{"compound": "PtTi2Si2(100) surface", "space_group": "P4/mbm", "system": "9.3 Å thick layer", "method": "HSE06", "remark": "doubtful: it includes the strain energy of another functional's geometry", "surface energy [J/m²]": 2.20}
{"compound": "GaMg3", "space_group": "Pm-3m", "method": "r²SCAN", "unit-cell edge length a [angstrom]": 4.314, "ρ [g cm⁻³]": 2.950, "average nearest-neighbour interatomic distance [angstrom]": 3.051, "smallest interatomic separation [angstrom]": 3.051}
{"compound": "AlZn3Pt4Sr2", "space_group": "P-4m2", "system": "neutral Zn-on-Pt antisite (site 1 of 3), 40-site supercell", "method": "HSE06", "DOS within ~0.4 eV of E_F [states/eV per atom]": 0.320}
{"compound": "Rh6Mn4InLi", "space_group": "I4/mmm", "method": "GGA-PBEsol", "DOS within ~0.4 eV of E_F [states/eV per atom]": 0.813, "spin polarization near the Fermi level [%]": 65.55, "maximum site-projected spin moment [μ_B]": 3.159, "formation energy referenced to the P4/mmm phases of InMn2Rh3 and LiMn2Rh3 [meV atom⁻¹]": -24.49}
{"compound": "Y4RuCu3", "space_group": "P4/mmm", "method": "HSE06", "computed band gap [eV]": 0.00}
{"compound": "Pt7ZnSc4", "space_group": "C2", "system": "dopants on mutually distant sites", "method": "GGA-PBEsol", "remark": "doubtful", "pair binding energy (negative = bound) [eV]": 0.266}
{"compound": "ScGdSi(100) surface", "space_group": "I4/mmm", "system": "4.2 Å thick layer", "method": "GGA-PBEsol", "surface energy [J/m²]": 1.26}
{"compound": "Y3Cu2Zn4", "space_group": "C2/m", "system": "(001) surface, 15.1 Å film", "method": "HSE12s", "DOS within ~0.2 eV of E_F [states/eV per atom]": 0.704}
{"compound": "SnGaAg2Ba(100) surface", "space_group": "P4/nmm", "system": "4.7 Å thick layer", "method": "HSE06", "electron work function [eV]": 3.30}
{"compound": "Sn2Pb5Se2Te5", "space_group": "Cm", "system": "Al replacing Sn (next to 3 Se and 3 Te), on 1 of 6 sublattice sites", "method": "optB88-vdW", "computed largest spacing between adjacent energy levels near the Fermi level [eV]": 0.567, "computed highest occupied to lowest unoccupied eigenvalue gap [eV]": 0.000}
{"compound": "Bi5PtSr8", "space_group": "I-4", "system": "neutral Bi-on-Sr antisite (3-fold site), 28-atom cell, chemical potentials of the pure elements", "method": "r²SCAN", "defect formation energy [eV]": 1.78}
{"compound": "LuNaSe2(11-20) surface", "space_group": "R-3m", "system": "8.0 Å thick layer", "method": "sX-LDA", "ionization energy [eV]": 5.59}
{"compound": "fct PtCo", "system": "Si replacing Pt, on 1 of 16 sublattice sites", "method": "r²SCAN", "DOS within ~0.4 eV of E_F [states/eV per atom]": 0.786, "spin polarization near the Fermi level [%]": -64.19, "cell spin magnetic moment [μ_B]": 38.07, "maximum site-projected spin moment [μ_B]": 2.187}
{"compound": "Zn10PdNi", "space_group": "Imm2", "method": "HSEsol+SOC", "remark": "doubtful: it includes the strain energy of another functional's geometry", "formation energy referenced to the P-62m phases of PdZn5 and NiZn5 [meV atom⁻¹]": 1.757}
{"compound": "Sr3Al2As4", "space_group": "C2/m", "method": "PET-OMat-S (machine-learned potential)", "Debye temperature (elastic) [K]": 223.7}
{"compound": "AlAuLu", "space_group": "P31m", "system": "Y replacing Lu, on 1 of 9 sublattice sites", "method": "vdW-DF2", "remark": "doubtful: it includes the strain energy of another functional's geometry", "substitution energy E_sub [eV]": -0.26}
{"compound": "SnCuSb", "space_group": "P3m1", "method": "r2SCAN+rVV10", "computed band gap [eV]": 0.00}
{"compound": "Au3Co2Ti3", "space_group": "P-62m", "method": "PET-OMat-S (machine-learned potential)", "volume [Å^3/atom]": 15.2}
{"compound": "1T-hafnium disulfide", "space_group": "P-3m1", "system": "2D form, number of layers: 1", "method": "PBE0@PBE", "computed band gap [eV]": 2.91, "measured": "bulk HfS2 (P-3m1): band gap = 1.96 eV"}
{"compound": "NbCo2Cu", "space_group": "Fm-3m", "system": "(110) surface, 6.1 Å film", "method": "HSE06", "remark": "doubtful: it includes the strain energy of another functional's geometry", "surface energy [J/m²]": 2.79}
{"compound": "PuO2 (plutonium dioxide)", "space_group": "Fm-3m", "system": "P replacing O, 6.25% P-doped", "method": "HSE06", "cell spin magnetic moment [μ_B]": 31, "maximum site-projected spin moment [μ_B]": 3.656}
{"compound": "Mg2Ga", "space_group": "R32", "system": "(10-10) surface, 4.6 Å film", "method": "GGA-PBEsol", "remark": "doubtful", "DOS within ~0.2 eV of E_F [states/eV per atom]": 0.481}
{"compound": "AlGaPd6Ba2(11-20) surface", "space_group": "R-3", "system": "6.6 Å thick layer", "method": "HISS", "computed band gap [eV]": 0.00}
{"compound": "W8NbTa3", "space_group": "P3m1", "system": "neutral Nb-on-Ta antisite (next to 8 W), 36-site supercell", "method": "HSE06", "DOS within ~0.4 eV of E_F [states/eV per atom]": 0.429}